Calculations on a Mg atom occupying a Sn lattice site in Ca3CoIn3Sn2 (space group P-62m, #189) (1 in 6) with DFT-PBEsol yield an electronic DOS in a window of about ±0.4 eV centered on the Fermi energy of 0.571 states/eV per atom. With DFT-HSE06, we obtain for the (110) surface of Sc3NiZn2 (space group P4/mmm) (6.8 Å film) an electron work function of 3.75 eV. Calculations on ScZnIn2 (space group P4/mmm) with DFT (LDA) yield an electronic DOS in a window of about ±0.4 eV centered on the Fermi energy of 0.401 states/eV per atom. With DFT-HSE06, we obtain for CoPd3Ni4 (1 0 0) (space group I4/mmm, #139) (7.4 Å film) (remark: doubtful: it includes the strain energy of another functional's geometry) a surface energy γ of 1.31 J/m².